Calculated properties

When H3Si-OSiH3 is calculated with CCSD(T) (PySCF, basis: cc-pwCVTZ, core: correlated), the reaction energy with a CF radical is -1.800 eV.